Computed values

| Crystal | Case | Theory | Remark | Aluminum-27 nuclear quadrupole coupling eQV_zz/h [MHz] | Asymmetry of the EFG tensor |
|---|---|---|---|---|---|
| AlN | aluminum-site magnesium paired with a nitrogen-site vacancy, charge -1, spin 1/2, about Cs symmetry, nucleus: Al with 4 N at 1.88 to 1.89 Å, 3.04 Å from the atom with the most spin | HSE06 hybrid DFT | the sign means little, as η is near 1 | -0.82 | 0.99 |